First-principles data

As measured, bulk CsCl (CsCl type, Pm-3m) has a band gap of 8.3 eV (mostly low-temperature values). HSE06@PBE predicts that the rock-salt caesium chloride (001) surface (Fm-3m, no. 225) (6.9 Å film) has a calculated minimum vertical band gap of 5.899 eV. r²SCAN gives the PdAuSn8 (010) surface (C222, no. 21) (11.5 Å film) a surface energy γ of 0.4 J m⁻². PBEsol predicts that NbTiO4 (Cm, no. 8) (remark: doubtful) has a DOS near E_F (about ±0.4 eV) of 0.372 states/eV per atom. PBE+D3(BJ) gives HfTaPtSe6 (Cm, no. 8) a formation energy of -0.8 eV/atom. BLYP gives Sn3Si (P-4m2, no. 115) a ΔE_mix vs. Fd-3m Si and Fd-3m Sn of 123.8 meV atom⁻¹. HSEsol gives an ultrathin sheet of chromic chloride a calculated band gap of 4.0 eV. AM05 gives the NbReSi (10-10) surface (P-62m, no. 189) (6.0 Å film) (remark: doubtful: it includes the strain energy of another functional's geometry) a surface energy γ of 3.1 J m⁻². PET-MAD-S 1.6 (machine-learned potential) predicts that the TiTaGe2Si2 (100) surface (C2, no. 5) (6.4 Å film) has a surface energy γ of 1.8 J m⁻².